DFT results

Formula  Symmetry  Method  Elastic constant (C11) [GPa]  Elastic constant (C12) [GPa]  Elastic constant (C13) [GPa]  Elastic constant (C33) [GPa]  Elastic constant (C44) [GPa]
Ti3Ni2Cu3  P-62m, no. 189  DFT-r2SCAN  239  114  113  209  59.0